Computed values

[DD-PBE0 on HSE06 geometries] zinc-blende GaP (F-43m), Si on Ga's site next to a vacancy of Ga, charge +1, spin 3/2, about Cs symmetry, nucleus: P with 1 Si at 2.26 Å and 2 Ga at 2.40 Å, 3.87 Å from the atom with the most spin (remark: the ground state is unsure; the isotropic part lacks core polarization): isotropic ³¹P hyperfine coupling a = 167 MHz, axial ³¹P hyperfine coupling b (A∥ = a + 2b) = 28.8 MHz
[HSE06] zinc-blende InP, gold on the indium site (Au_In), charge +1, spin 3/2, about Td symmetry, nucleus: P with 4 In at 2.56 Å, 10.54 Å from the atom with the most spin, mean of 12 alike (remark: the ground state is unsure; the isotropic part lacks core polarization): isotropic ³¹P hyperfine coupling a = 2.05 MHz, axial ³¹P hyperfine coupling b (A∥ = a + 2b) = 0.90 MHz